formula  method  remark  result
non-crystalline NbGeOx (Nb:Ge = 73:27)  r²SCAN+rVV10  a learned potential made the glass  dens. 3.904 g/cc; E 55.0 GPa; average cation coordination number 5.11; average bond length 1.901 angstrom; formation energy -2.55 eV/atom
non-crystalline Ge–P–Te–Se (8 at.% Ge, 15 at.% P, 42 at.% Te and 35 at.% Se)  r²SCAN with HSE06's shift  a learned potential made the glass  refractive index at 1550 nm 3.767
non-crystalline AlYSiOx (Al:Y:Si = 50:30:20)  DFT-r2SCAN  a learned potential made the glass  static relative permittivity 10.1
amorphous In69Zn17Ga14 oxide  r²SCAN+rVV10  a learned potential made the glass  dens. 6.475 g/cc; E 109 GPa; average cation coordination number 5.22; average bond length 2.105 angstrom; formation energy -1.77 eV/atom
non-crystalline Ge–Te–S (33 at.% Ge, 41 at.% Te and 26 at.% S)  r²SCAN with HSE06's shift  a learned potential made the glass  refractive index at 1550 nm 3.284
non-crystalline Ge–Si–Te–Se (15 at.% Ge, 21 at.% Si, 56 at.% Te and 8 at.% Se)  r²SCAN+rVV10  a learned potential made the glass  dens. 4.672 g/cc; E 19.9 GPa; average CN 2.71; average bond length 2.558 angstrom; formation energy -0.0137 eV/atom
amorphous Ta50Bi28La11Si11 oxide  r²SCAN with HSE06's shift  a learned potential made the glass  calculated optical band gap (Tauc) 4.23 eV; refractive index at 633 nm 2.103
amorphous Si69Ba31 oxynitride with 50% N  r²SCAN+rVV10  a learned potential made the glass  dens. 3.860 g/cc; E 90.8 GPa; average cation coordination number 4.99; average bond length 2.221 angstrom; formation energy -2.14 eV/atom